Relaxed structures from a DFT study of N on O's site near the interface of Al2O3 on Al0.25Ga0.75N(0001)

They can include metastable forms and reference structures, such as a clean host or a free molecule. Learned potentials proposed many of the starting structures, and made any amorphous part.

A periodic cell (Al142Ga112H8N151O157, charge -1), relaxed in HSE06:
570
Lattice="11.037 11.47 0 -11.92 11.47 0 -0.3357 -0.4538 23.5157" pbc="T T T"
N -8.437 12.351 0.016
N 3.047 12.363 0.017
N 5.137 14.656 0.047
N 2.525 3.996 0.123
N -0.53 4.801 0.112
N -3.635 5.504 0.072
N 0.804 10.099 0.07
N -6.35 14.641 0.051
N 2.087 15.475 0.094
N -0.971 16.246 0.141
N -4.086 16.952 0.084
N 0.352 21.554 0.061
N 0.351 1.681 0.204
N 4.701 6.288 0.214
N -4.551 8.605 0.191
N 6.905 8.589 0.2
N -0.085 13.156 0.207
N -3.201 13.867 0.161
N 8.281 13.873 0.16
N 4.272 17.768 0.221
N 1.732 7.083 0.284
N -1.434 7.855 0.325
N -7.527 9.33 0.263
N 3.939 9.332 0.256
N -2.359 10.939 0.316
N 9.106 10.919 0.328
N -5.388 11.634 0.326
N 6.089 11.636 0.324
N 1.291 18.551 0.291
N -1.895 19.31 0.305
Al -6.757 12.923 0.732
Al 4.731 12.935 0.728
Ga -9.743 13.644 0.725
Ga 1.742 13.661 0.717
Ga -4.584 15.181 0.702
Ga 6.908 15.195 0.689
Ga -1.004 3.01 0.752
Ga 1.219 5.254 0.805
Ga -1.906 6.008 0.806
Ga -4.936 6.773 0.785
Ga -8.919 10.619 0.756
Ga 2.566 10.632 0.763
Ga -0.52 11.345 0.813
Ga -1.448 14.467 0.77
Ga -7.606 15.93 0.772
Ga 3.873 15.938 0.762
Ga 0.784 16.722 0.805
Ga -2.353 17.471 0.807
Ga -5.391 18.23 0.787
Ga -0.105 19.815 0.843
Ga -0.972 22.806 0.803
Al 3.482 7.576 0.853
Ga 0.357 8.358 0.855
Ga -2.807 9.108 0.894
Ga 8.66 9.088 0.893
Al -5.814 9.838 0.871
Al 5.657 9.838 0.866
Al -3.642 12.188 0.885
Al 7.839 12.19 0.882
Al 3.041 19.049 0.854
N -0.968 2.971 2.707
N 4.307 4.487 2.732
N -4.958 6.802 2.739
N 6.514 6.795 2.741
N 3.392 7.561 2.738
N -8.936 10.666 2.72
N 2.546 10.671 2.722
N 10.94 11.369 2.748
N -6.758 12.86 2.678
N 4.725 12.866 2.671
N -9.775 13.637 2.702
N 1.707 13.643 2.694
N -1.414 14.435 2.716
N -4.532 15.191 2.697
N 6.953 15.199 2.688
N 3.867 15.962 2.722
N 2.951 19.032 2.739
N 1.233 5.302 2.759
N -1.87 6.016 2.762
N 0.389 8.308 2.795
N -2.757 9.095 2.812
N 8.716 9.088 2.813
N -5.823 9.891 2.755
N 5.651 9.892 2.751
N -0.535 11.372 2.752
N -3.685 12.151 2.762
N 7.794 12.153 2.761
N 0.793 16.771 2.758
N -2.317 17.482 2.763
N -0.06 19.774 2.788
Ga 2.541 3.972 3.347
Ga -7.618 9.367 3.35
Ga 3.861 9.367 3.35
Al -5.425 11.652 3.343
Al 6.055 11.654 3.337
Al -8.487 12.397 3.338
Al 2.996 12.404 3.333
Ga -6.292 14.66 3.326
Ga 5.192 14.666 3.316
Ga 2.104 15.447 3.344
Ga 4.307 17.754 3.35
Ga 0.357 1.695 3.354
Ga -0.536 4.747 3.382
Ga -3.651 5.504 3.358
Ga 4.744 6.281 3.355
Al 1.676 7.043 3.376
Ga -1.415 7.808 3.382
Ga -4.527 8.581 3.407
Ga 6.945 8.578 3.404
Ga 0.805 10.117 3.398
Ga -2.32 10.891 3.396
Ga 9.156 10.887 3.391
Ga -0.078 13.168 3.356
Ga -3.194 13.942 3.36
Ga 8.287 13.946 3.354
Ga -0.977 16.217 3.379
Ga -4.096 16.97 3.361
Al 1.232 18.515 3.371
Ga -1.861 19.275 3.383
Ga 0.358 21.583 3.394
N -5.404 11.648 5.244
N 6.077 11.647 5.237
N 2.959 12.365 5.247
N 0.306 1.718 5.313
N -2.7 2.473 5.312
N 2.537 3.972 5.299
N -0.557 4.704 5.341
N -3.671 5.542 5.311
N -6.686 6.313 5.306
N 4.788 6.311 5.312
N 1.659 7.032 5.274
N -1.449 7.836 5.332
N -7.643 9.387 5.3
N 3.835 9.385 5.298
N -10.659 10.125 5.34
N 0.82 10.124 5.34
N -2.312 10.838 5.346
N 9.168 10.836 5.344
N -8.522 12.364 5.256
N -0.133 13.19 5.309
N -3.144 13.944 5.315
N -6.283 14.681 5.283
N 5.201 14.682 5.271
N 2.1 15.445 5.293
N -0.998 16.175 5.336
N -4.115 17.011 5.314
N 1.219 18.505 5.269
N -1.891 19.305 5.334
N -4.493 8.561 5.357
N 6.982 8.56 5.355
Ga 2.089 2.188 5.949
Al -0.98 2.954 5.948
Ga -4.069 3.73 5.918
Ga 4.313 4.503 5.893
Ga -1.88 6.024 5.924
Al -4.951 6.803 5.91
Al 6.524 6.805 5.911
Ga -8.052 7.579 5.912
Ga 3.424 7.58 5.915
Ga 0.342 8.325 5.936
Al -2.748 9.084 5.933
Al 8.728 9.084 5.931
Ga -5.851 9.867 5.915
Ga 5.628 9.869 5.914
Al -8.934 10.628 5.926
Al 2.547 10.631 5.92
Ga -3.638 12.149 5.929
Ga 7.839 12.147 5.927
Ga -6.752 12.896 5.904
Ga 4.731 12.898 5.895
Ga 1.653 13.66 5.941
Al -1.42 14.426 5.944
Ga -4.511 15.2 5.921
Ga 3.878 15.974 5.886
Ga 0.778 16.722 5.944
Ga -2.32 17.492 5.923
Ga -0.098 19.795 5.934
Ga -0.095 -0.085 5.964
Ga 1.217 5.25 5.951
Ga -0.535 11.388 5.96
N 4.264 4.493 7.834
N -4.945 6.804 7.797
N 6.526 6.807 7.798
N -2.729 9.097 7.826
N 8.746 9.098 7.827
N -8.917 10.603 7.826
N 2.562 10.603 7.815
N 4.716 12.912 7.839
N -1.425 14.374 7.849
N 3.832 15.963 7.821
N -0.06 -0.057 7.922
N 2.053 2.222 7.927
N -0.983 2.9 7.859
N -4.044 3.696 7.868
N 1.247 5.221 7.925
N -1.865 6.008 7.865
N -8.044 7.62 7.862
N 3.428 7.62 7.866
N 0.342 8.312 7.881
N -5.895 9.876 7.862
N 5.581 9.878 7.859
N -0.504 11.415 7.911
N -3.638 12.177 7.885
N 7.84 12.172 7.884
N -6.768 12.913 7.855
N 1.614 13.693 7.908
N -4.488 15.166 7.872
N 0.809 16.695 7.913
N -2.305 17.477 7.864
N -0.094 19.784 7.879
Ga -6.721 6.292 8.413
Ga 4.752 6.297 8.416
Ga -4.519 8.615 8.44
Ga 6.953 8.621 8.443
Ga -6.299 14.703 8.443
Ga 5.18 14.696 8.445
Al 0.324 1.682 8.549
Al -2.735 2.445 8.464
Al 2.567 3.965 8.482
Ga -0.576 4.713 8.506
Ga -3.643 5.515 8.474
Ga 1.674 7.051 8.504
Ga -1.426 7.791 8.506
Al -7.624 9.375 8.468
Al 3.852 9.38 8.463
Ga -10.673 10.088 8.543
Ga 0.806 10.094 8.531
Ga -2.285 10.885 8.501
Ga 9.191 10.883 8.506
Ga -5.421 11.663 8.502
Ga 6.052 11.667 8.51
Ga -8.531 12.385 8.517
Ga 2.956 12.389 8.508
Al -0.114 13.157 8.538
Al -3.169 13.921 8.465
Al 2.132 15.435 8.466
Ga -1.008 16.182 8.503
Ga -4.087 16.991 8.465
Ga 1.24 18.52 8.5
Ga -1.863 19.264 8.497
N -2.706 2.466 10.344
N -6.706 6.272 10.33
N 4.761 6.276 10.336
N -3.139 13.947 10.348
N 2.647 3.974 10.392
N -3.671 5.527 10.424
N -4.541 8.696 10.372
N 6.927 8.703 10.378
N -7.623 9.414 10.364
N 3.847 9.413 10.355
N -2.268 10.882 10.445
N -6.325 14.739 10.379
N 5.158 14.727 10.372
N 2.219 15.442 10.356
N -4.121 17.005 10.411
N -1.858 19.23 10.438
N 0.297 1.671 10.501
N -0.606 4.692 10.475
N 1.687 7.025 10.473
N -1.424 7.756 10.452
N -10.629 10.032 10.509
N 0.84 10.039 10.491
N 9.215 10.877 10.453
N -5.458 11.683 10.461
N 6.015 11.684 10.463
N 2.926 12.347 10.457
N -8.56 12.352 10.488
N -0.145 13.144 10.468
N -1.034 16.164 10.472
N 1.263 18.498 10.463
Ga -4.089 3.702 10.932
Ga 1.23 5.197 10.887
Ga -4.52 15.182 10.921
Ga 0.815 16.663 10.882
Al -1.029 2.925 11.046
Al 4.375 4.561 10.991
Ga -4.976 6.861 10.964
Ga 6.494 6.871 10.962
Ga -7.976 7.592 10.969
Ga 3.486 7.604 10.96
Ga -2.732 9.109 11.005
Ga 8.743 9.1 11.001
Al -5.883 9.912 10.98
Al 5.578 9.927 10.995
Ga -6.804 12.981 11.028
Al 3.939 16.016 10.98
Ga 2.076 2.224 11.074
Ga 0.334 8.256 11.141
Al -8.928 10.588 11.123
Al 2.543 10.601 11.104
Ga -3.635 12.163 11.057
Ga 7.832 12.154 11.061
Ga 4.659 12.982 11.087
Ga 1.653 13.689 11.056
Al -1.445 14.396 11.064
Ga -2.374 17.476 11.125
Ga -1.943 6.005 11.171
Ga -11.979 11.268 11.2
Ga -0.5 11.295 11.175
Ga -0.097 19.702 11.151
H -3.593 12.182 12.598
H 7.895 12.174 12.6
O 1.155 4.992 12.716
O -4.852 7.359 12.724
O 6.568 7.362 12.729
O -6.128 9.934 12.719
O 5.282 9.971 12.728
O -4.614 14.803 12.749
O 4.316 16.214 12.733
O 0.811 16.479 12.692
O -7.548 7.49 12.763
O 3.86 7.502 12.764
O -2.398 8.97 12.829
O -7.213 13.481 12.846
O 6.874 14.798 12.755
O -7.195 16.236 12.761
O -2.858 20.4 12.819
O -1.083 2.979 12.868
O -8.888 10.75 12.925
O 2.543 10.761 12.89
O 4.254 13.427 12.879
O 1.383 13.88 12.886
O -1.521 14.44 12.883
O -2.929 17.575 12.948
O 1.857 2.428 12.991
O -2.457 6.116 13.012
O 0.234 7.87 13.035
O -0.257 10.73 12.982
O -0.208 19.292 13.034
O -0.674 22.15 13.009
Al -3.296 7.65 13.559
Al -6.26 14.841 13.632
Al 5.187 14.767 13.633
Al -3.79 19.1 13.556
Al 0.496 3.569 13.667
Al -6.125 8.316 13.689
Al 5.277 8.366 13.681
Al -3.162 14.318 13.729
Al 0.109 15.116 13.745
Al -2.738 2.842 13.755
Al 3.992 6.068 13.786
Al 0.837 6.375 13.777
Al -7.298 10.761 13.829
Al 4.104 10.87 13.849
Al 3.618 17.503 13.775
Al 0.429 17.796 13.816
Al -1.338 20.612 13.941
Al -0.894 9.208 13.953
Al -8.628 13.605 13.993
Al -10.344 11.046 14.248
Al 1.145 11.125 14.16
Al 2.529 13.8 14.26
O -0.349 5.341 14.597
O 2.409 6.178 14.644
O 8.272 12.745 14.636
O -3.236 12.769 14.642
Al -2.465 17.104 14.627
O 2.051 17.652 14.627
O -4.474 8.574 14.749
O 6.936 8.605 14.733
N -0.674 16.624 14.707
Al -2.13 5.705 14.799
O -6.368 11.904 14.82
O -7.81 14.978 14.849
O -6.342 6.8 14.921
O 5.08 6.82 14.913
O -7.16 9.346 14.865
O 4.207 9.37 14.853
O 5.16 11.867 14.867
O 3.75 15.047 14.857
O -2.319 19.027 14.926
O -2.451 3.96 15.045
O -1.855 7.612 14.99
O -8.81 12.118 15.003
O 2.714 12.103 14.977
O -3.007 15.464 15.011
O 0.458 0.721 15.112
O 0.741 9.612 15.097
O -1.98 10.244 15.138
O 9.446 10.167 15.108
O 0.04 12.208 15.116
O -5.285 14.415 15.11
O 6.272 14.381 15.091
O 1.091 14.506 15.209
O 0.251 20.977 15.15
Al 9.732 11.885 15.28
Al -1.716 11.977 15.271
O 0.819 3.311 15.399
Al -4.878 12.597 15.438
O -3.93 5.868 15.545
Al 6.627 12.591 15.472
O -4.376 17.403 15.574
Al -3.444 9.562 15.833
Al 7.932 9.62 15.811
Al -4.933 7.259 16.006
Al 6.478 7.281 15.992
Al -3.974 4.149 16.174
Al -4.439 15.685 16.163
Al -0.11 4.719 16.33
Al 2.362 6.351 16.415
O -4.215 11.012 16.401
O 7.286 11.076 16.449
Al -7.395 12.238 16.36
Al 4.108 12.238 16.355
Al 2.041 17.929 16.356
Al 4.014 9.057 16.536
Al 0.266 13.514 16.506
Al -0.571 16.654 16.523
Al 0.552 1.891 16.57
Al -7.349 9.1 16.557
Al -7.57 15.322 16.585
Al 3.893 15.369 16.591
O 2.509 8.106 16.733
O -8.786 8.152 16.723
O -1.54 13.04 16.669
O 0.338 18.178 16.723
Al -2.382 19.064 16.745
O -1.17 1.272 16.795
O -1.713 5.684 16.809
Al 0.992 9.121 16.756
Al 0.488 20.231 16.775
O 0.754 6.116 16.875
Al -1.815 7.469 16.912
O -3.455 8.199 16.979
O 7.928 8.257 16.957
O -5.752 12.83 17.046
O -2.141 17.357 17.044
O 5.715 12.845 17.079
O -8.106 13.731 17.145
O 3.382 13.757 17.129
O -6.093 7.992 17.236
O 5.285 7.97 17.221
O -6 15.902 17.24
O 5.478 15.916 17.229
O 3.27 5.113 17.289
O -0.66 8.783 17.302
O -7.461 10.698 17.332
O 3.957 10.674 17.31
O 2.761 16.616 17.285
O -0.278 15.143 17.401
O -1.233 20.231 17.372
O -0.198 3.397 17.564
O -2.983 3.706 17.665
O -3.395 15.298 17.652
Al -4.766 11.743 17.914
Al -2.403 13.906 17.897
Al -1.861 2.382 17.966
Al 6.718 11.796 17.975
O -10.404 12.756 18.011
O 1.089 12.872 18.035
O -9.948 9.693 18.33
O 1.558 9.83 18.35
Al -2.389 5.244 18.554
O -3.412 12.579 18.575
O 8.049 12.599 18.687
Al -2.858 16.84 18.673
O -1.751 7.087 18.847
Al -8.681 13.675 18.816
Al 2.849 13.721 18.819
Al -6.388 7.604 18.942
Al 5.044 7.594 18.941
Al -1.167 9.274 18.954
Al 5.458 16.025 19.046
O -5.542 10.719 19.116
O 5.884 10.732 19.112
O -0.62 10.997 19.137
Al -10.419 11.292 19.059
Al 1.106 11.423 19.09
Al -6.053 16.022 19.057
Al -1.716 20.595 19.073
O 2.1 3.583 19.215
Al 2.912 5.219 19.239
O -2.765 10.052 19.221
Al -7.363 10.576 19.242
Al 4.075 10.576 19.212
Al -0.112 14.903 19.242
O -2.273 18.665 19.227
O -1.093 22.336 19.225
Al 0.276 3.351 19.347
O -6.821 5.937 19.28
O 4.632 5.928 19.308
O -7.709 8.745 19.298
O 3.723 8.741 19.274
O 8.642 10.045 19.262
O -1.367 13.643 19.332
O 1.726 15.086 19.284
Al 2.497 16.728 19.257
O 1.222 18.032 19.346
O 1.675 6.573 19.36
O -0.909 2.044 19.49
O -0.835 4.832 19.514
Al 1.93 8.38 19.52
Al -2.047 11.939 19.532
O -8.517 11.969 19.478
O 2.96 12.006 19.473
O -7.142 14.661 19.538
O 4.374 14.667 19.535
O -1.235 16.364 19.455
Al 1.519 19.839 19.544
O -3.946 5.123 19.578
Al 9.406 11.842 19.577
O -4.424 16.59 19.617
Al -0.191 6.578 19.684
Al -4.334 9.607 19.727
O -4.966 8.025 19.821
O 6.462 8.028 19.816
Al 7.071 9.622 19.755
Al -0.631 18.074 19.812
O 0.106 8.451 19.938
O -0.291 19.902 20.032
O -10.32 11.086 21.007
O 1.136 11.137 21.013
O 0.542 3.524 21.227
O 3.025 5.037 21.175
O -7.47 10.538 21.214
O 3.966 10.531 21.196
O -5.205 13.486 21.224
O 6.271 13.472 21.237
O 0.095 14.986 21.188
O 2.608 16.547 21.186
O 2.029 8.593 21.344
O -2.599 12.047 21.259
O 8.842 11.998 21.308
O -9.399 8.566 21.368
O -8.525 13.664 21.428
O 2.976 13.678 21.429
Al -6.709 14.322 21.415
Al 4.789 14.332 21.422
O -6.157 16.141 21.448
O 5.35 16.16 21.431
O -2.55 3.77 21.482
Al -3.889 5.051 21.516
O -0.663 6.301 21.453
O -4.215 9.687 21.497
O 7.197 9.675 21.524
Al -8.744 11.832 21.537
O -2.984 15.241 21.48
Al -4.361 16.504 21.547
O -1.089 17.711 21.541
O -3.453 6.85 21.611
O -6.633 7.56 21.612
O 4.796 7.554 21.61
O -1.442 9.219 21.629
Al 0.475 9.533 21.637
Al 2.739 11.854 21.552
O -3.952 18.295 21.64
O -1.93 20.655 21.618
Al 0.041 20.968 21.627
Al -0.891 4.472 21.702
Al 1.798 15.036 21.706
Al 2.232 3.548 21.754
Al -4.84 8.004 21.762
Al 6.595 7.988 21.77
Al -3.596 13.525 21.79
Al 7.889 13.508 21.778
Al -1.318 15.902 21.753
Al 4.444 5.809 21.861
Al -7.787 8.924 21.91
Al 3.651 8.924 21.904
Al 4.034 17.293 21.876
Al -1.845 7.474 22.014
Al -2.71 10.429 22.008
Al 8.727 10.387 22.022
Al -2.323 18.909 21.973
H 0.006 1.207 22.7
H -0.431 12.685 22.703
H 1.364 6.653 22.781
H -5.7 11.157 22.818
H 5.784 11.158 22.816
H 0.932 18.12 22.788
